DFT results

| formula | space group | case | functional | remark | result | measured |
|---|---|---|---|---|---|---|
| InGaAl2O6 | R3 | -1.2% biaxial strain in the (0001) plane | DFT (PBE) | doubtful | direction-averaged hole mass m_h (harmonic mean) 1.796 m0 | - |
| OsRu3As8 | C2/m | - | DFT (PBE) | - | direction-averaged hole mass m_h (harmonic mean) 0.308 m0 | - |
| HfTi3O8 | Cmmm | +3% biaxial strain in the (100) plane, other dimensions held | DFT (PBEsol) | - | direction-averaged hole mass m_h (harmonic mean) 2.527 m0; strain energy 33.59 meV/atom; average of the two in-plane principal stresses (tension taken as positive) 15.76 GPa | - |
| beta-LiAsSe2 | - | - | DFT (PBE) | - | direction-averaged hole mass m_h (harmonic mean) 0.662 m0 | - |
| GeSiP2O | Cc | - | r2SCAN meta-GGA | - | direction-averaged hole mass m_h (harmonic mean) 0.667 m0 | - |
| Ti2N2O | Cmc2_1 | - | DFT (PBE) | doubtful | direction-averaged hole mass m_h (harmonic mean) 1.814 m0 | - |
| Sn3V2O8 | - | sheet, +2.4% biaxial strain in its plane | DFT (PBE) | - | direction-averaged hole mass m_h (harmonic mean) 1.377 m0; strain energy 1.970 meV/atom; avg. in-plane σ_2D (tension > 0) 0.638 N/m | - |
| RuFeS4 | P2/m | - | DFT (PBE) | - | direction-averaged hole mass m_h (harmonic mean) 0.839 m0 | - |
| PbGePAs | R3m | - | DFT-LDA | doubtful: the gap is so narrow that the bands may be inverted | direction-averaged hole mass m_h (harmonic mean) 0.380 m0 | - |
| PbMgSSe | Pmm2 | - | DFT (PBE) | - | direction-averaged hole mass m_h (harmonic mean) 0.341 m0 | - |
| Cs2PbCdCl6 | P4/mmm | - | DFT (PBE) | - | direction-averaged hole mass m_h (harmonic mean) 0.245 m0 | - |
| InAlSb2 | P-4m2 | +1% uniaxial strain along [100], other dimensions held | PBE+D3(BJ) | - | direction-averaged hole mass m_h (harmonic mean) 0.073 m0; strain energy 0.876 meV/atom; uniaxial stress (+ tensile, − compressive) 0.849 GPa | - |
| Si2GeO6 | C2 | -3% biaxial strain in the (001) plane | DFT (PBEsol) | doubtful | direction-averaged hole mass m_h (harmonic mean) 2.551 m0 | - |
| SnGe3S2Se2 | Pm | - | WC | - | direction-averaged hole mass m_h (harmonic mean) 0.553 m0 | - |
| BaCdW2O8 | I-4 | - | DFT (PBEsol) | doubtful | direction-averaged hole mass m_h (harmonic mean) 2.331 m0 | - |
| tetragonal BaTiO3 | P4mm | - | DFT (PBEsol) | doubtful | direction-averaged hole mass m_h (harmonic mean) 1.174 m0 | - |
| Ba2TiPbO6 | Amm2 | -1.5% biaxial strain in the (001) plane | TPSS | doubtful | direction-averaged hole mass m_h (harmonic mean) 0.956 m0 | - |
| Ba2AlTaO6 | P4/mmm | - | DFT (PBE) | doubtful | direction-averaged hole mass m_h (harmonic mean) 1.341 m0 | - |
| ScGaAl2O6 | R3 | +3.6% biaxial strain in the (10-10) plane | DFT-LDA | - | direction-averaged hole mass m_h (harmonic mean) 1.157 m0; strain energy 27.53 meV/atom; average of the two in-plane principal stresses (tension taken as positive) 12.80 GPa | - |
| MgGeNAs | P3m1 | - | DFT (PBE) | - | direction-averaged hole mass m_h (harmonic mean) 0.176 m0 | - |
| GaBN2 | P3m1 | - | DFT (PBEsol) | - | direction-averaged hole mass m_h (harmonic mean) 0.710 m0; isotropic shear modulus μ (Hill approximation) 137.6 GPa; Hill-averaged Young's modulus 347.9 GPa; single-crystal elastic constant C11 399.2 GPa; single-crystal elastic constant C12 162.8 GPa | - |
| wurtzite GaP | P63mc | -1.5% biaxial strain in the (0001) plane | DFT-LDA | - | direction-averaged hole mass m_h (harmonic mean) 0.260 m0; strain energy 6.259 meV/atom; average of the two in-plane principal stresses (tension taken as positive) -3.328 GPa | unstrained GaP (F-43m): hole mass = 0.6 m_e (weighted average) |
| BeLa2Sb2Te | P-6m2 | at 1.5 GPa | r²SCAN+SOC | - | direction-averaged hole mass m_h (harmonic mean) 0.410 m0 | - |
| BaSrZr2O6 | P4/mmm | +2.4% biaxial strain in the (001) plane | r2SCAN meta-GGA | doubtful | direction-averaged hole mass m_h (harmonic mean) 1.331 m0 | - |
| CaZn2N2 | P-3m1 | - | DFT-LDA | - | direction-averaged hole mass m_h (harmonic mean) 0.244 m0 | - |
| PbSnO2 | Cmc21 | at 4.5 GPa | DFT-LDA | - | direction-averaged hole mass m_h (harmonic mean) 1.652 m0 | - |
| Ge2N2O | Cmc2_1 | +3% biaxial strain in the (001) plane, other dimensions held | DFT (PBE) | doubtful | direction-averaged hole mass m_h (harmonic mean) 2.681 m0; strain energy 15.49 meV/atom | - |
| HfSnS3Se | P3m1 | +2.4% uniaxial strain along [1-100], other dimensions held | DFT (PBEsol) | - | direction-averaged hole mass m_h (harmonic mean) 0.305 m0 | - |
| SnSi4C5 | R3m | -1.5% biaxial strain in the (10-10) plane | DFT (PBEsol) | - | direction-averaged hole mass m_h (harmonic mean) 0.614 m0; strain energy 8.057 meV/atom; average of the two in-plane principal stresses (tension taken as positive) -7.630 GPa | - |
| GaAl4P5 | Imm2 | +1% uniaxial strain along [010], other dimensions held | LAK | - | direction-averaged hole mass m_h (harmonic mean) 0.361 m0 | - |
| cubic CsPbCl3 | Pm-3m | - | r²SCAN+D3(BJ) | - | direction-averaged hole mass m_h (harmonic mean) 0.200 m0; isotropic shear modulus μ (Hill approximation) 10.95 GPa; Hill-averaged Young's modulus 28.85 GPa; single-crystal elastic constant C11 62.03 GPa; single-crystal elastic constant C12 8.41 GPa | shear modulus = 5.67 GPa (cubic perovskite, single crystal, 323 K, isotropic Hill average from single-crystal elastic constants, ultrasonic pulse) |
| GaAlAs2 | Cm | - | DFT-LDA | - | direction-averaged hole mass m_h (harmonic mean) 0.140 m0 | - |